Calculated properties

The (100) surface of Sn4PSe3 [I4/mmm] (14.5 Å film) was studied in DFT-r2SCAN, where its average nearest-neighbor distance equals 2.779 angstrom, its vertical distance between the film's topmost and bottommost nuclei equals 11.71 angstrom and its smallest interatomic separation equals 2.550 angstrom.
A neutral C self-interstitial (Cᵢ) in Ti₆CO₂ [#58] (36-atom cell) was studied in HSE12s (remark: doubtful: a label or description may not fit the structure that was computed), where its density of states within about 0.4 eV of the Fermi energy equals 0.441 states/eV per atom.